Crystal; Symmetry; System; Method; Result
Ga3SeS2; -; Cd_Ga (site 4 of 6) in a sheet, 1 of 18 replaced; DFT-r2SCAN; "unit cell dimension a 3.698 angstrom; b lattice parameter 19.18 angstrom; thickness between the outermost atoms 4.759 angstrom; ⟨d⟩ from the doped site to its 4 NNs 2.565 angstrom; change in the in-plane area per atom 1.805 %"
chalcopyrite magnesium silicon arsenide; -; Mn_Si, 1 of 8 replaced; DFT-r2SCAN; "unit cell dimension a 5.922 angstrom; cell parameter along the c axis 10.73 angstrom; ⟨d⟩ from the doped site to its 4 NNs 2.416 angstrom; relative change in mean atomic volume 0.582 %"
Nb4SnC2P; P-6m2; In substituting for Sn, 1 in 4; DFT-r2SCAN; "unit cell dimension a 3.270 angstrom; cell parameter along the c axis 12.77 angstrom; ⟨d⟩ from the doped site to its 12 NNs 3.144 angstrom; relative change in mean atomic volume -0.102 %"
Cu2HgGeS2Se2; C2, monoclinic; Te_Se, 1 of 8 replaced; DFT-r2SCAN; "unit cell dimension a 12.16 angstrom; b lattice parameter 5.668 angstrom; cell parameter along the c axis 5.683 angstrom; ⟨d⟩ from the doped site to its 4 NNs 2.612 angstrom; relative change in mean atomic volume 1.442 %"
MgCd3S4; P3m1, trigonal; -; DFT-r2SCAN; "unit cell dimension a 4.132 angstrom; cell parameter along the c axis 13.41 angstrom"
Ga6AlBAs8; Pm; -; DFT-r2SCAN; "unit cell dimension a 6.822 angstrom; b lattice parameter 3.936 angstrom; cell parameter along the c axis 13.05 angstrom"
MgMo2Ni3; P4/mmm, tetragonal; -; DFT-r2SCAN; "unit cell dimension a 2.674 angstrom; cell parameter along the c axis 10.97 angstrom; mass density 8.299 g/cm³; avg. NN distance r_NN 2.612 angstrom; average distance d_avg from Ni to the 12 nearest atoms 2.645 angstrom"
Ba2AuO2Br; R-3m, rhombohedral; -; DFT-r2SCAN; "unit cell dimension a 4.340 angstrom; cell parameter along the c axis 29.91 angstrom"